- monoclinic Ba₂MgGa₂P₄ (#12): r2SCAN meta-GGA K/μ 1.75, longitudinal speed of sound 4.64 km/s, speed of sound (transverse waves) 2.64 km/s, Debye-averaged speed of sound 2.93 km/s, Debye temperature θD 304 K, κL,min 0.67 W/mK
- tetragonal BaSrGe (#129): r2SCAN meta-GGA K/μ 2.06, longitudinal speed of sound 3.13 km/s, speed of sound (transverse waves) 1.70 km/s, Debye-averaged speed of sound 1.89 km/s, Debye temperature θD 168 K, κL,min 0.32 W/mK
- Ba3SbP (P21/c): r2SCAN+rVV10 K/μ 2.07, longitudinal speed of sound 3.10 km/s, speed of sound (transverse waves) 1.68 km/s, Debye-averaged speed of sound 1.88 km/s, Debye temperature θD 164 K, κL,min 0.31 W/mK
- triclinic CoAu₂(CN)₈·8H₂O (#2): r2SCAN+rVV10 K/μ 2.50, longitudinal speed of sound 3.49 km/s, speed of sound (transverse waves) 1.78 km/s, Debye-averaged speed of sound 2.00 km/s, Debye temperature θD 262 K, κL,min 0.76 W/mK
- LaYPd (P21/c): r2SCAN meta-GGA (remark: metallic, and in good metals electrons carry most of the heat) K/μ 3.23, longitudinal speed of sound 3.28 km/s, speed of sound (transverse waves) 1.54 km/s, Debye-averaged speed of sound 1.73 km/s, Debye temperature θD 168 K, κL,min 0.38 W/mK
- AgInS2 (Pna21): r2SCAN meta-GGA K/μ 3.89, longitudinal speed of sound 4.02 km/s, speed of sound (transverse waves) 1.76 km/s, Debye-averaged speed of sound 1.99 km/s, Debye temperature θD 203 K, κL,min 0.50 W/mK [experiment: AgInS2 (chalcopyrite, I-42d): Debye temperature 201 K]
- hexagonal Ta₂Fe₃Ge (#194): r2SCAN meta-GGA (remark: metallic, and in good metals electrons carry most of the heat) K/μ 1.83, longitudinal speed of sound 5.21 km/s, speed of sound (transverse waves) 2.93 km/s, Debye-averaged speed of sound 3.26 km/s, Debye temperature θD 406 K, κL,min 1.1 W/mK
- tetragonal Sc₂NiCu (#123): r2SCAN meta-GGA (remark: metallic, and in good metals electrons carry most of the heat) K/μ 2.44, longitudinal speed of sound 5.49 km/s, speed of sound (transverse waves) 2.83 km/s, Debye-averaged speed of sound 3.16 km/s, Debye temperature θD 372 K, κL,min 0.97 W/mK
- orthorhombic Sc₂Pt₄AlSi (#38): r2SCAN meta-GGA (remark: metallic, and in good metals electrons carry most of the heat) K/μ 2.60, longitudinal speed of sound 4.73 km/s, speed of sound (transverse waves) 2.38 km/s, Debye-averaged speed of sound 2.67 km/s, Debye temperature θD 315 K, κL,min 0.83 W/mK
- tetragonal AgGaSe₂ (#115): r2SCAN+rVV10 K/μ 3.63, longitudinal speed of sound 3.82 km/s, speed of sound (transverse waves) 1.72 km/s, Debye-averaged speed of sound 1.93 km/s, Debye temperature θD 199 K, κL,min 0.48 W/mK [experiment: AgGaSe2 (chalcopyrite, I-42d): Debye temperature 156 K]
- tetragonal YTi₂Co₃ (#123): r2SCAN meta-GGA (remark: metallic, and in good metals electrons carry most of the heat) K/μ 1.67, longitudinal speed of sound 5.83 km/s, speed of sound (transverse waves) 3.37 km/s, Debye-averaged speed of sound 3.74 km/s, Debye temperature θD 450 K, κL,min 1.1 W/mK
- monoclinic TiNb₆Mn₂ (#12): r2SCAN meta-GGA (remark: metallic, and in good metals electrons carry most of the heat) K/μ 2.67, longitudinal speed of sound 4.93 km/s, speed of sound (transverse waves) 2.47 km/s, Debye-averaged speed of sound 2.77 km/s, Debye temperature θD 321 K, κL,min 0.83 W/mK
- orthorhombic Nd₂Ir₃Ge₅ (#72): r2SCAN meta-GGA (remark: metallic, and in good metals electrons carry most of the heat) K/μ 2.25, longitudinal speed of sound 4.62 km/s, speed of sound (transverse waves) 2.44 km/s, Debye-averaged speed of sound 2.73 km/s, Debye temperature θD 307 K, κL,min 0.76 W/mK
- Sc2CuSn6 (Cmmm): r2SCAN meta-GGA (remark: metallic, and in good metals electrons carry most of the heat) K/μ 1.88, longitudinal speed of sound 4.15 km/s, speed of sound (transverse waves) 2.31 km/s, Debye-averaged speed of sound 2.57 km/s, Debye temperature θD 270 K, κL,min 0.60 W/mK
- orthorhombic YPdSi (#59): r2SCAN meta-GGA (remark: metallic, and in good metals electrons carry most of the heat) K/μ 2.03, longitudinal speed of sound 5.45 km/s, speed of sound (transverse waves) 2.97 km/s, Debye-averaged speed of sound 3.31 km/s, Debye temperature θD 371 K, κL,min 0.90 W/mK
- CaLa2O4 (Fd-3m): r2SCAN meta-GGA K/μ 2.59, longitudinal speed of sound 5.46 km/s, speed of sound (transverse waves) 2.76 km/s, Debye-averaged speed of sound 3.09 km/s, Debye temperature θD 347 K, κL,min 0.87 W/mK
- orthorhombic SrY₂Se₄ (#62): r2SCAN+rVV10 K/μ 1.94, longitudinal speed of sound 4.36 km/s, speed of sound (transverse waves) 2.41 km/s, Debye-averaged speed of sound 2.68 km/s, Debye temperature θD 265 K, κL,min 0.56 W/mK
- SrPd6Al4 (P-6m2): r2SCAN meta-GGA (remark: metallic, and in good metals electrons carry most of the heat) K/μ 2.52, longitudinal speed of sound 5.07 km/s, speed of sound (transverse waves) 2.58 km/s, Debye-averaged speed of sound 2.89 km/s, Debye temperature θD 337 K, κL,min 0.87 W/mK
- triclinic Al(C₄O₄)(OH)·3H₂O (#2): r2SCAN+rVV10 K/μ 2.55, longitudinal speed of sound 5.06 km/s, speed of sound (transverse waves) 2.57 km/s, Debye-averaged speed of sound 2.88 km/s, Debye temperature θD 412 K, κL,min 1.3 W/mK
- monoclinic RbScCr₂O₈ (#12): r2SCAN meta-GGA K/μ 1.74, longitudinal speed of sound 3.89 km/s, speed of sound (transverse waves) 2.22 km/s, Debye-averaged speed of sound 2.47 km/s, Debye temperature θD 285 K, κL,min 0.70 W/mK
- monoclinic Ca₅MnSe₆ (#12): r2SCAN+rVV10 K/μ 1.55, longitudinal speed of sound 5.08 km/s, speed of sound (transverse waves) 2.99 km/s, Debye-averaged speed of sound 3.32 km/s, Debye temperature θD 339 K, κL,min 0.72 W/mK
- tetragonal La₂MnAgAs₂O₂ (#115): r2SCAN meta-GGA (remark: metallic, and in good metals electrons carry most of the heat) K/μ 2.09, longitudinal speed of sound 4.31 km/s, speed of sound (transverse waves) 2.33 km/s, Debye-averaged speed of sound 2.60 km/s, Debye temperature θD 287 K, κL,min 0.69 W/mK
- triclinic C₁₂H₄N₂S₂ (#2): r2SCAN+rVV10 K/μ 2.38, longitudinal speed of sound 3.46 km/s, speed of sound (transverse waves) 1.80 km/s, Debye-averaged speed of sound 2.01 km/s, Debye temperature θD 262 K, κL,min 0.75 W/mK
- rhombohedral Sc₄NiRh₂Pt (#166): r2SCAN meta-GGA (remark: metallic, and in good metals electrons carry most of the heat) K/μ 2.96, longitudinal speed of sound 5.04 km/s, speed of sound (transverse waves) 2.43 km/s, Debye-averaged speed of sound 2.74 km/s, Debye temperature θD 319 K, κL,min 0.85 W/mK